Calculated properties

GaCu4Sr2Si3 [P-4m2] was studied in r2SCAN meta-GGA, where its states at the Fermi level equals 0.39 per eV per atom.
Sn12Co4La [Im-3] was studied in r2SCAN meta-GGA, where its mean Bader charge (La) equals 1.38 e, its mean Bader charge (Co) equals -0.53 e and its mean Bader charge (Sn) equals 0.06 e.
Within r²SCAN+rVV10, C10H12CuN2O8S2 [P21/c] is found to have a nearest neighbours (H–O) of 0.98 Å, a nearest neighbours (H–C) of 1.08 Å, a nearest neighbours (N–C) of 1.34 Å, a nearest neighbours (C–C) of 1.38 Å, a nearest neighbours (O–S) of 1.46 Å and a nearest neighbours (N–Cu) of 1.98 Å.
ReLaBa2O6 [Fm-3m] was studied in r2SCAN meta-GGA, where its nearest neighbours (Re–O) equals 1.96 Å, its nearest neighbours (La–O) equals 2.35 Å and its nearest neighbours (Ba–O) equals 3.05 Å.
Sc4P3 [I-43d] was studied in r2SCAN meta-GGA, where its interband ε2 (0.5 eV) equals 90, its interband ε2 (0.75 eV) equals 13, its interband ε2 (1 eV) equals 10, its interband ε2 (1.25 eV) equals 17, its interband ε2 (1.5 eV) equals 15 and its interband ε2 (2 eV) equals 10.
Within r2SCAN meta-GGA, FeV12Si3 [Pmmm] is found to have an elastic constant (C44) of 96.0 GPa, an elastic constant (C55) of 99.4 GPa and an elastic constant (C66) of 84.4 GPa.
Within r²SCAN+U, Mn4(P4O13)(PO4)(P2O7) [P-1] is found to have a magnetisation of 0.40 T.
Within r2SCAN meta-GGA, Mg6BaGe2 [P4/mmm] is found to have a formation energy of -0.3 eV/atom.